DFT results

When the etch step *Ru + *OH + HBr(g) → *Ru-Br + H2O(g) (HBr turning OH into H2O; once the site has reacted with 1 HBr) on Ru(0001), with a quarter layer of O in hcp hollows (2×2) (1.01 nm² cell) is calculated with rev-vdW-DF2//r²SCAN+rVV10 (remark: not checked against measurements; other bonds change too; the reference surface relaxed to a lower form), the reaction energy at infinite separation of both reactants and products is -1.24 eV.
When the reaction MoO2Cl2 → MoOCl2* + O* at a full inhibitor layer of methanethiol (bound by MeSH → CH3S* + ½ H2; 7.8 per nm²), less one molecule per cell, on clean Mo(110) (1.54 nm² surface unit cell) is calculated with r²SCAN+rVV10 (remark: not checked against measurements; the inhibitors move aside, over an unknown barrier), the energy change of reaction from isolated reactants to adsorbed products is -2.95 eV.